Simulation summary

HSE06 hybrid DFT gives the point defect Mo_Ti in rutile TiO2 [P42/mnm] (charge +1, spin 1/2, about Cs symmetry, nucleus: Ti with 6 O at 1.91 to 2.02 Å, 2.99 Å from the atom with the most spin, mean of 2 alike) (remark: its structure isn't quite that of the measured centre) a spin density integrated over the atom's Voronoi cell of 0.010 electrons, a s-orbital spin population in the atom's PAW sphere of 0.003 electrons, a N_p↑ − N_p↓ in the atom's PAW sphere of 0.001 electrons and a d-orbital spin population in the atom's PAW sphere of 0.007 electrons.

r2SCAN on HSE06 geometries predicts that a Ta_Hf-Zr_Hf pair in baddeleyite-type HfO2 (charge 0, spin 1/2, about C1 symmetry, nucleus: Hf with 7 O at 2.04 to 2.26 Å, 3.29 Å from the atom with the most spin) has a spin density integrated over the atom's Voronoi cell of 0.001 electrons.

PBEsol on HSE06 geometries gives the point defect Pd_Si in β-Si3N4 (charge -3, spin 1/2, about C1 symmetry, nucleus: Pd with 4 N at 2.01 to 2.26 Å and 1 Si at 2.41 Å, part of the defect and with the most spin) a spin density integrated over the atom's Voronoi cell of 0.560 electrons.

DD-PBE0 on HSE06 geometries gives Ti on Mg's site next to a vacancy of O in MgO [Fm-3m] (charge +1, spin 1/2, about C2v symmetry, nucleus: Ti with 5 O at 2.01 to 2.13 Å, part of the defect and with the most spin) a spin density integrated over the atom's Voronoi cell of 0.928 electrons.